Nb2NaCO2 in P63/mmc / r²SCAN / shear elastic modulus: 91 GPa / modulus of elasticity in tension: 231 GPa
SnTe in R3m / r²SCAN+rVV10 / magnetic moment: 0.0 μB/atom